We ran HSE06 hybrid DFT on Pb substituting for Sb in BaLaPd2Sb2 (P-3m1) (1 in 8) (remark: doubtful) and found that its substitution energy is 1.5 eV.